* a Ge dangling bond (backed by two Si and one Ge) near the interface of SiO2 on relaxed Si0.25Ge0.75(001), 0.9 Å into the Si0.25Ge0.75 from interface 1: HISS (remark: one site in one model; shallow levels aren't counted) lowest-energy charge state with the Fermi level at the Si$_{0.25}$Ge$_{0.75}$ valence band edge 0.00 e, stable charge state at the CBM of Si$_{0.25}$Ge$_{0.75}$ -1 e